Simulation summary

We ran r2SCAN+rVV10 on Ag2ZnPtS4 (P21/c) and found that its formation energy is -0.32 eV/atom.